Simulation summary

In1 Pd1 Ti1, (10-10)-oriented film, thickness ≈ 8 Å, Mg substituted for the outermost In by DFT-r2SCAN -> work function Φ 3.9 eV
Mo1 Rh1 Ru1 W1 (space group #47), neutral ruthenium-on-tungsten antisite defect, 32-atom host supercell by rMS-RPBEl -> average DOS within approximately ±0.4 eV of the Fermi level 0.754 states/eV per atom